{"formula": "Na3CuAgAuC6", "sg": "Cm", "xc": "DFT-HSE06", "mean distance from Ag to its 2 nearest neighbours [Å]": 2.045, "mean distance from Cu to its 2 nearest neighbours [Å]": 1.861}